{"formula": "Ca2 Ni1 Si3", "sg": "P6̄2m, No. 189", "xc": "SOGGA", "D(E) averaged from about 0.4 eV below to about 0.4 eV above EF [states/eV per atom]": 0.364}
{"formula": "Co1 In1 Zn1 Zr1", "sg": "F4̄3m, No. 216", "case": "In_Zn⁰, 32-atom supercell", "xc": "LDA", "D(E) averaged from about 0.4 eV below to about 0.4 eV above EF [states/eV per atom]": 0.422}
{"formula": "Al6 As4 Ga1 P3", "sg": "P1̄, No. 2", "case": "Ga_As⁰ (next to 4 Al and 2 Ga), 28-atom supercell", "xc": "WC", "D(E) averaged from about 0.4 eV below to about 0.4 eV above EF [states/eV per atom]": 0.306}
{"formula": "Al6 Co1 Ni1", "sg": "P6̄m2, No. 187", "case": "Zn_Al (next to 3 Ni), 4.17% Zn-doped", "xc": "PBEsol", "D(E) averaged from about 0.4 eV below to about 0.4 eV above EF [states/eV per atom]": 0.320}
{"formula": "1T-NbS₂", "sg": "P3̄m1, No. 164", "case": "C_S, 5.56% C-doped", "xc": "HSE06", "D(E) averaged from about 0.4 eV below to about 0.4 eV above EF [states/eV per atom]": 0.371}
{"formula": "Ga6 In2 N7 Sb1", "sg": "Pm, No. 6", "xc": "HSE06", "D(E) averaged from about 0.4 eV below to about 0.4 eV above EF [states/eV per atom]": 0.077}
{"formula": "Cu9SbAs2S12", "sg": "I-42m", "xc": "HSEsol", "D(E) averaged from about 0.4 eV below to about 0.4 eV above EF [states/eV per atom]": 0.005}
{"formula": "Ir3 Ni5 Si8", "sg": "Cm, No. 8", "case": "V_Ir⁰ (6-fold site), 32-atom supercell", "xc": "r2SCAN+rVV10", "D(E) averaged from about 0.4 eV below to about 0.4 eV above EF [states/eV per atom]": 0.230}